Within optB88-vdW//r2SCAN+rVV10, an inhibitor layer of benzenethiol (bound by PhSH → C6H5S* + ½ H2) on clean ruthenium (0001) surface (1.57 nm² surface unit cell) (remark: r2SCAN+rVV10 missed its lab check on layers' densities and losses) is found to have a mean reaction energy of the molecules added between 0 and 0.6 per nm² of -3.81 eV.

An inhibitor layer of butanethiol (bound by BuSH → C4H9S* + ½ H2) on clean copper (100) surface (1.01 nm² surface unit cell) was studied in optB88-vdW//r2SCAN+rVV10 (remark: r2SCAN+rVV10 missed its lab check on layers' densities and losses), where its mean reaction energy of the molecules added between 0 and 1 per nm² equals -1.70 eV.

Within HSE06-D3(BJ)//r2SCAN+rVV10, an inhibitor layer of (dimethylamino)trimethylsilane (bound by SiMe3(NMe2) + H* → SiC3H9* + C2H7N) on Si₀.₅Ge₀.₅(100) with Si–Ge dimers each carrying OH on the Si and H on the Ge, the OH alternating sides along the row (1.22 nm² surface unit cell) (remark: r2SCAN+rVV10 missed its lab check on layers' densities and losses) is found to have a mean reaction energy of the molecules added between 0 and 0.8 per nm² of -1.16 eV.

An inhibitor layer of (dimethylamino)trimethylsilane (bound by SiMe3(NMe2) → SiC5H14N* + ½ H2) on clean rhodium (111) surface (0.99 nm² surface unit cell) was studied in RPBE//r2SCAN+rVV10 (remark: r2SCAN+rVV10 missed its lab check on layers' densities and losses; its electronic state is in doubt), where its mean reaction energy of the molecules added between 0 and 1 per nm² equals 0.94 eV.